DFT results

[transition-state theory on r²SCAN+rVV10] Ru(0001) with a (2×2) overlayer of 0.25 ML O in hcp hollow sites, MoCl5 adsorbed on a full inhibitor layer of (dimethylamino)trimethylsilane (bound by SiMe3(NMe2) → SiC3H9* + C2H6N*; 1.1 per nm²), less one molecule per cell,, simulation cell cross-section 1.76 nm² (remark: not checked against measurements; with estimated vibrations): Arrhenius activation energy for molecular desorption (400 °C) = 4.61 eV, log10 of the prefactor of molecular desorption in s⁻¹ at 400 °C = 18.8, decadic logarithm of the molecular desorption rate constant in s⁻¹ at 250 °C = -25.6, decadic logarithm of the molecular desorption rate constant in s⁻¹ at 400 °C = -15.7, decadic logarithm of the molecular desorption rate constant in s⁻¹ at 550 °C = -9.5
[transition-state theory on optB88-vdW//r²SCAN+rVV10] O-terminated TiN(111) with 1 ML O on the sites of the next N layer and H on 1/3 of the O atoms, reaction O-H* + WCl5 → O-WCl4* + HCl, lateral cell area 0.93 nm², under 10 Pa of gas (remark: r2SCAN+rVV10 missed its lab check on sticking probabilities; a lower path may exist; other bonds change too): log10 of the backward rate constant (s⁻¹) at 250 °C = 10.1, decadic logarithm of the reaction probability per incident molecule at 250 °C = -1.4
[transition-state theory on optB88-vdW//r²SCAN+rVV10] bare W(110) surface, reaction HfCl4 → HfCl3* + Cl* at a full inhibitor layer of octylphosphonic acid (bound by OctPO3H2 → PC8H18O3* + ½ H2; 5.4 per nm²), less one molecule per cell,, lateral cell area 1.48 nm², under 10 Pa of gas (remark: not checked against measurements; a structure isn't fully relaxed; an upper limit; from a constrained structure, not a true saddle; the final products' energy is unknown; the reference layer relaxed to a lower form; the top may be a constrained point on the way into the layer; the true top may be higher; with estimated vibrations): base-10 logarithm of the per-site net rate in s⁻¹ at 150 °C, assuming no competing reactions = -20.4, base-10 logarithm of the per-site net rate in s⁻¹ at 250 °C, assuming no competing reactions = -16.7, base-10 logarithm of the per-site net rate in s⁻¹ at 350 °C, assuming no competing reactions = -14.1
[transition-state theory on HSE06-D3(BJ)//r²SCAN+rVV10] amorphous SiO2 with 4.1 OH per nm², Mo(CO)6 adsorbed on a full inhibitor layer of octylphosphonic acid (bound by OctPO3H2 + OH* → PC8H18O3* + H2O; 4.1 per nm²), 1.45 nm² cell (remark: not checked against measurements; one patch of a glass that a learned potential made; the slab has a lower form; with estimated vibrations): Arrhenius activation energy for molecular desorption (250 °C) = 0.41 eV, decadic logarithm of the molecular desorption rate constant in s⁻¹ at 150 °C = 11.5, decadic logarithm of the molecular desorption rate constant in s⁻¹ at 250 °C = 12.5, decadic logarithm of the molecular desorption rate constant in s⁻¹ at 350 °C = 13.1
[transition-state theory on HSE06-D3(BJ)//r²SCAN+rVV10] a-HfO2 with a surface OH coverage of 6.7 per nm², tetrakis(dimethylamido)hafnium adsorbed on a full inhibitor layer of pinacolborane (bound by HBpin + H* → BC6H12O2* + H2; 3.3 per nm²), less one molecule per cell,, simulation cell cross-section 1.19 nm² (remark: not checked against measurements; one patch of a glass that a learned potential made; with estimated vibrations): Arrhenius activation energy for molecular desorption (250 °C) = 0.87 eV, decadic logarithm of the molecular desorption rate constant in s⁻¹ at 150 °C = 8.7, decadic logarithm of the molecular desorption rate constant in s⁻¹ at 250 °C = 10.7, decadic logarithm of the molecular desorption rate constant in s⁻¹ at 350 °C = 12.0
[transition-state theory on r²SCAN+rVV10] a-Al2O3 with a surface OH coverage of 7.2 per nm², reaction C8H11O3Si* + H* → C8H12O3Si at a full inhibitor layer of trimethoxy(phenyl)silane (bound by SiPh(OMe)3 + H* → SiC8H11O2* + CH4O; 1.8 per nm²), simulation cell cross-section 1.11 nm² (remark: this method missed its lab check on layers' densities and losses; one patch of a glass that a learned potential made; the slab has a lower form): base-10 logarithm of the per-site net rate in s⁻¹ at 150 °C, assuming no competing reactions = -2.4, base-10 logarithm of the per-site net rate in s⁻¹ at 250 °C, assuming no competing reactions = 2.0, base-10 logarithm of the per-site net rate in s⁻¹ at 350 °C, assuming no competing reactions = 5.0, base-10 logarithm of the per-site net rate in s⁻¹ at 450 °C, assuming no competing reactions = 7.1
[transition-state theory on r²SCAN+rVV10] bare Cu(100) surface, reaction Ru(EtCp)2 → C14H17Ru* + H* (by C-H scission; Ru(EtCp)2 = bis(ethylcyclopentadienyl)ruthenium) at a full inhibitor layer of butanethiol (bound by BuSH → C4H9S* + ½ H2; 5.9 per nm²), less one molecule per cell,, lateral cell area 1.01 nm², under 10 Pa of gas (remark: not checked against measurements; a higher saddle may lie on the way; crowded by its periodic images; the reference layer relaxed to a lower form; with estimated vibrations): Arrhenius activation energy at 250 °C, relative to the adsorbed state = 2.43 eV, log10(A / s⁻¹) for the reaction from the adsorbed state at 250 °C = 13.7, decadic logarithm of the rate coefficient in s⁻¹ for reaction out of the adsorbed state at 250 °C = -9.7